Computed values

CaPdCu<sub>2</sub> (R3m) by r2SCAN => near-Fermi-level density of states (DOS, window half-width ≈ 0.2 eV) 0.354 states/eV per atom, average v<sub>F</sub> 7.401 10⁵ m/s